According to DFT (r2SCAN), a C atom occupying an O lattice site neighboring a Nb atom occupying a Hf lattice site in monoclinic hafnia has an E_b (positive if bound) for (C_O–Nb_Hf)^•••• from C_O^••• + Nb_Hf^• of -0.26 eV, an E_b (positive if bound) for (C_O–Nb_Hf)^••• from C_O^•• + Nb_Hf^• of 0.31 eV, an E_b (positive if bound) for (C_O–Nb_Hf)^•• from C_O^• + Nb_Hf^• of 0.72 eV, an E_b (positive if bound) for (C_O–Nb_Hf)′ from C_O′′ + Nb_Hf^• of 1.66 eV, an E_b (positive if bound) for (C_O–Nb_Hf)′′ from C_O′′ + Nb_Hf^× of 0.54 eV and an E_b (positive if bound) for (C_O–Nb_Hf)′′′ from C_O′′ + Nb_Hf′ of -0.39 eV.